Simulation summary

Calculations on rutile-structured TiO2 ((001) epi layer, imposed strain = 50% of the fully clamped value on RuO2, sp. gr. P42/mnm) with G0W0@PBEsol on r2SCAN+rVV10 geometries (remark: not checked against measurements) yield a theoretical VBM–CBM gap of 3.59 eV.

With HSE06 on r2SCAN+rVV10 geometries, we obtain for Y-doped wurtzite Al0.67Sc0.33N with Y on 8.33% of cation sites (Al28Sc16Y4N48 SQS (one configuration), (0001) film strained biaxially by -2%, homogeneous +P to -P or reverse switching through the layered hexagonal structure) a theoretical VBM–CBM gap (at the transition state) of 2.09 eV.

With DD-PBE0 on r2SCAN+rVV10 geometries, we obtain for SrTiO3 (perovskite, 4 f.u. cell, 1 Y in place of Ti, 1 F in place of O) (lowest-energy configuration found, zero stress, space group P1) (remark: not checked against measurements) a theoretical VBM–CBM gap of 4.14 eV.

With DFT (PBEsol), we obtain for layered hexagonal (held flat) GaN (clamped to the wurtzite phase's (0001) plane at -3% biaxial strain) (remark: the same calculation in HSE06 missed its lab check) a theoretical VBM–CBM gap of 1.58 eV.